Simulation summary

According to r2SCAN+rVV10, tetragonal La5InTe4 [I4/m, #87] has a ρ_calc of 6.41 g/cc, a ΔE vs. competing phases of 0 meV/atom, a cohesion energy of 4.99 eV atom⁻¹ and a density of states at the Fermi energy of 0.45 per eV per atom.